DFT results

r2SCAN+rVV10 run on H-terminated Si(110) (apart from the reaction site), band of the bend of SiH bonded to three Si (4 modes per cell) at the reacting site after the step Cl* + H* → HCl(g) (at two bonded surface atoms (Si-Cl and Si-H)), 1.3 nm² supercell (remark: the product may have lower forms) finished: harmonic frequency ω of the band's lowest-frequency mode = 617 cm⁻¹, highest harmonic frequency in the band = 636 cm⁻¹